Task: estimate the r2SCAN result for interstitial N in Hf2NbC2 (C2/c).
Answer: N–host binding energy for a single guest atom 3.81 eV, relaxation volume of one N interstitial -2.0 Å3 and total magnetic moment of the cell with one extra N atom relative to the pristine cell 0.00 μ_B

Q: What does r2SCAN give for a N_i center in monoclinic Ni4B3?
A: The N–host binding energy for a single guest atom is -2.23 eV, the relaxation volume of one N interstitial is 9.0 Å3 and the total magnetic moment of the cell with one extra N atom relative to the pristine cell is 0.00 μ_B.

Task: estimate the r2SCAN result for a N_i center in B3 Hf2 (Cmcm).
Answer: N–host binding energy for a single guest atom 1.75 eV, relaxation volume of one N interstitial 6.0 Å3 and total magnetic moment of the cell with one extra N atom relative to the pristine cell 0.00 μ_B

Q: What does r2SCAN give for interstitial N in CoNi3Si4 (P21/m)?
A: The N–host binding energy for a single guest atom is -1.66 eV, the relaxation volume of one N interstitial is 8.5 Å3 and the total magnetic moment of the cell with one extra N atom relative to the pristine cell is 0.00 μ_B.

Task: estimate the r2SCAN result for a N_i center in tungsten semicarbide (Pbcn).
Answer: N–host binding energy for a single guest atom -1.29 eV, relaxation volume of one N interstitial 4.0 Å3 and total magnetic moment of the cell with one extra N atom relative to the pristine cell 0.00 μ_B

Task: estimate the r2SCAN result for a N_i center in Al1 Fe14 Ge1 (Cmmm).
Answer: N–host binding energy for a single guest atom 0.26 eV, relaxation volume of one N interstitial 7.4 Å3 and total magnetic moment of the cell with one extra N atom relative to the pristine cell 0.31 μ_B

Q: What does r2SCAN give for a N_i center in C2 Ta1 Ti2 (C2/c)?
A: The N–host binding energy for a single guest atom is 3.85 eV, the relaxation volume of one N interstitial is -1.4 Å3 and the total magnetic moment of the cell with one extra N atom relative to the pristine cell is 0.00 μ_B.

Task: estimate the r2SCAN result for a N_i center in C7 Y4 (P2_1/c) (remark: may include the filling of a band).
Answer: N–host binding energy for a single guest atom 1.09 eV

Q: What does r2SCAN give for interstitial N in Pd6Ag3Te (P21/m)?
A: The N–host binding energy for a single guest atom is -2.18 eV, the relaxation volume of one N interstitial is 10.4 Å3 and the total magnetic moment of the cell with one extra N atom relative to the pristine cell is 0.00 μ_B.

Task: estimate the r2SCAN result for interstitial N in Mo5C2 (C2/c).
Answer: N–host binding energy for a single guest atom 0.91 eV, relaxation volume of one N interstitial 4.6 Å3 and total magnetic moment of the cell with one extra N atom relative to the pristine cell 0.00 μ_B

Q: What does r2SCAN give for a N_i center in Ru2 Sc3 Zn1 (P4/mmm)?
A: The N–host binding energy for a single guest atom is 1.40 eV, the relaxation volume of one N interstitial is 8.7 Å3 and the total magnetic moment of the cell with one extra N atom relative to the pristine cell is 0.00 μ_B.

Q: What does r2SCAN give for a N_i center in Co1 Ni1 Si4 (P4/mmm)?
A: The N–host binding energy for a single guest atom is -1.67 eV, the relaxation volume of one N interstitial is 10.7 Å3 and the total magnetic moment of the cell with one extra N atom relative to the pristine cell is 0.00 μ_B.

Task: estimate the r2SCAN result for a N_i center in Al1 Ga2 Pt2 (P-3m1).
Answer: N–host binding energy for a single guest atom -2.04 eV, relaxation volume of one N interstitial 11.1 Å3 and total magnetic moment of the cell with one extra N atom relative to the pristine cell 0.00 μ_B

Q: What does r2SCAN give for interstitial N in ZrNb5C4 (C2/m)?
A: The N–host binding energy for a single guest atom is 2.90 eV, the relaxation volume of one N interstitial is 0.8 Å3 and the total magnetic moment of the cell with one extra N atom relative to the pristine cell is 0.00 μ_B.

Q: What does r2SCAN give for interstitial N in Mg4ZrN4 (P-1)?
A: The N–host binding energy for a single guest atom is -1.38 eV, the relaxation volume of one N interstitial is 4.3 Å3 and the total magnetic moment of the cell with one extra N atom relative to the pristine cell is 1 μ_B.

Task: estimate the r2SCAN result for a N_i center in N8 Sc3 Zr5 (R-3m).
Answer: N–host binding energy for a single guest atom -2.88 eV, relaxation volume of one N interstitial 13.3 Å3 and total magnetic moment of the cell with one extra N atom relative to the pristine cell 0.00 μ_B

Task: estimate the r2SCAN result for a N_i center in trinickel silicide (Pm-3m).
Answer: N–host binding energy for a single guest atom -1.94 eV, relaxation volume of one N interstitial 14.4 Å3 and total magnetic moment of the cell with one extra N atom relative to the pristine cell 0.00 μ_B

Task: estimate the r2SCAN result for a N_i center in C2 Ga1 Ta4 (Cmcm).
Answer: N–host binding energy for a single guest atom -0.52 eV, relaxation volume of one N interstitial 9.6 Å3 and total magnetic moment of the cell with one extra N atom relative to the pristine cell 0.00 μ_B

Q: What does r2SCAN give for interstitial N in Sc8C3N (R-3m)?
A: The N–host binding energy for a single guest atom is 4.05 eV, the relaxation volume of one N interstitial is -5.0 Å3 and the total magnetic moment of the cell with one extra N atom relative to the pristine cell is 0.00 μ_B.

Task: estimate the r2SCAN result for a N_i center in Ga1 N2 Ti3 (P6_3/mmc).
Answer: N–host binding energy for a single guest atom 0.11 eV, relaxation volume of one N interstitial 5.5 Å3 and total magnetic moment of the cell with one extra N atom relative to the pristine cell 0.00 μ_B

Q: What does r2SCAN give for a N_i center in Ni5 Si3 (P6_3/mcm)?
A: The N–host binding energy for a single guest atom is -1.95 eV, the relaxation volume of one N interstitial is 11.4 Å3 and the total magnetic moment of the cell with one extra N atom relative to the pristine cell is 0.00 μ_B.

Task: estimate the r2SCAN result for a N_i center in Hf3 N4 Sc1 (Pm-3m) (remark: sensitive to the k-mesh).
Answer: N–host binding energy for a single guest atom -2.70 eV

Q: What does r2SCAN give for a N_i center in S1 Ti2 (Pnnm)?
A: The N–host binding energy for a single guest atom is 3.51 eV, the relaxation volume of one N interstitial is 2.3 Å3 and the total magnetic moment of the cell with one extra N atom relative to the pristine cell is 0.00 μ_B.

Q: What does r2SCAN+rVV10 give for a N_i center in Co1 La2 (C2/m)?
A: The N–host binding energy for a single guest atom is 2.68 eV, the relaxation volume of one N interstitial is -11.3 Å3 and the total magnetic moment of the cell with one extra N atom relative to the pristine cell is 0.00 μ_B.